First-principles data

- 4H-carborundum, Cl–Al defect pair (Cl_C–Al_Si), 4H polytype, charge -1, spin 1/2, on the hexagonal site of C and the quasi-cubic site of Si, about C1 symmetry, nucleus: Cl with 2 Si at 2.17 to 2.47 Å and 1 Al at 2.25 Å, part of the defect, 2.47 Å from the atom with the most spin: HSE06 (remark: the isotropic part lacks core polarization; in a test radical the isotropic part was over 25% off the all-electron value) chlorine-35 hyperfine interaction principal value closest to zero 38.2 MHz, chlorine-35 hyperfine interaction principal value of second-largest magnitude 38.4 MHz, largest-magnitude principal value of the ³⁵Cl hyperfine tensor 45.2 MHz